crystal	space group	system	functional	remark	result
Zn$_6$SSe$_5$	R3	Ga$_{Zn}$ (site 4 of 4), substitution level 1/24	DD-RSH-CAM	-	calculated max. energy gap near E$_F$ 2.213 eV; largest atomic spin magnetic moment 0.171 Bohr magnetons
In$_3$Se$_2$(10$\bar{1}$1)	R$\bar{3}$m	d$_{slab}$ = 10.5 Å	r2SCAN+D4	-	work function φ 4.4 eV
LaNi$_3$Zn$_2$	P6/mmm	neutral V$_{La}$, 36-site supercell	r2SCAN meta-GGA	-	mean outward displacement of first-shell atoms from the defect site 0.028 Å; maximum change in position of a host atom 1.382 Å
KBiSe2	R3m	(11-20) surface, 8.4 Å film	HSE06 hybrid DFT	-	ionization potential (IP) 5.0 eV
RbLiRuF$_6$(11$\bar{2}$0)	P312	d$_{slab}$ = 10.6 Å	r2SCAN+rVV10	-	largest atomic spin magnetic moment 2.414 Bohr magnetons
Mn2Fe5Co	P3m1	(11-20) surface, 4.9 Å film	DFT (PBEsol)	doubtful: the cells may differ in a second way, such as a distortion that only some of them made, so their differences needn't come from the stated change	average distance from each atom to its closest neighbor 2.296 Å; film thickness t from the outermost nuclear positions 3.995 Å; minimum interatomic distance 2.223 Å
Sc2Zn3Al	P63/mmc	neutral Al-on-Sc antisite, 36-atom cell	r2SCAN+D3(BJ)	-	mean density of states in a window of roughly ±0.4 eV centred on E$_F$ 0.643 states/eV per atom
AgZn4In	F-43m	-	HSE06 hybrid DFT	doubtful	mean density of states in a window of roughly ±0.4 eV centred on E$_F$ 0.300 states/eV per atom
BaHAt(1 0 0)	P4/nmm	d$_{slab}$ = 7.1 Å	mBEEF	doubtful: it includes the strain energy of another functional's geometry	surface energy 0.3 J m-2
Ca2Pd6Ge3	P31m	neutral Pd-on-Ge antisite, 33-atom cell	DFT (PBEsol)	-	mean density of states in a window of roughly ±0.4 eV centred on E$_F$ 0.470 states/eV per atom
Ti3Sn	Pm-3m	Zn substituting for Sn, 12.5% Zn	HSE06 hybrid DFT	-	mean density of states in a window of roughly ±0.4 eV centred on E$_F$ 0.908 states/eV per atom
W$_3$GeSi$_5$	Fmm2	Nb$_{W}$ (next to 3 Ge and 7 Si), 8.33% Nb doping	HSE06 hybrid DFT	-	mean density of states in a window of roughly ±0.4 eV centred on E$_F$ 0.138 states/eV per atom
anti-NiAs-type niobium mononitride	-	Rh$_{Nb}$, substitution level 1/18	DFT (PBEsol)	-	mean density of states in a window of roughly ±0.4 eV centred on E$_F$ 0.241 states/eV per atom
Cu$_2$Ru$_3$O$_8$(1 0 0)	C2/m	d$_{slab}$ = 4.7 Å	r2SCAN meta-GGA	doubtful: the cells may be in different spin or electronic states, so their differences needn't come from the stated change	spin polarization P close to the Fermi level 53.12 %
Pd$_8$Al$_2$Sb(1 0 0)	C2/m	d$_{slab}$ = 13.2 Å	r2SCAN meta-GGA	-	mean density of states in a window of roughly ±0.2 eV centred on E$_F$ 0.372 states/eV per atom
Nb$_3$S$_4$	P$\bar{3}$m1	Mo$_{Nb}$ (site 1 of 2), substitution level 1/12	HSE06+D3(BJ)	-	substitution energy 1.5 eV
Sc2In3GaN6	Pm	neutral In-on-Sc antisite (site 2 of 2), 24-atom cell, from the pure elements	HSE06 hybrid DFT	doubtful: it includes the strain energy of another functional's geometry	E$_f$ 4.6 eV
Y$_3$Cu	P4/mmm	-	SOGGA	doubtful: it includes the strain energy of another functional's geometry	formation enthalpy 0.0 eV per atom
KSnF$_3$ (potassium trifluorostannate(II))	R$\bar{3}$	(10$\bar{1}$1) slab, d$_{slab}$ = 16.0 Å	HSE06 hybrid DFT	-	surface energy 0.2 J m-2
MgAc$_2$O$_4$	I4/mmm	neutral V$_{Mg}$, 35-site supercell	MS-PBEl	-	total spin magnetic moment of the cell 2 Bohr magnetons; largest atomic spin magnetic moment 0.277 Bohr magnetons
CoB (cobalt monoboride)	Pnma	-	DFT (PBEsol)	-	mean density of states in a window of roughly ±0.2 eV centred on E$_F$ 0.194 states/eV per atom
ZrCu$_2$Zn	Fm$\bar{3}$m	neutral V$_{Zr}$, vs. pure elements, 32 atoms/cell	DFT-LDA	doubtful: it includes the strain energy of another functional's geometry	E$_f$ 2.6 eV
SrCuBi	P$\bar{6}$m2	-	r2SCAN+rVV10+SOC	-	mean density of states in a window of roughly ±0.2 eV centred on E$_F$ 0.231 states/eV per atom; average band velocity magnitude at E$_F$ 3.838 10⁵ m/s
Hf$_3$RhCo$_2$Al$_3$(10$\bar{1}$0)	P$\bar{6}$2m	d$_{slab}$ = 5.9 Å	HSE12s	doubtful	mean density of states in a window of roughly ±0.2 eV centred on E$_F$ 0.767 states/eV per atom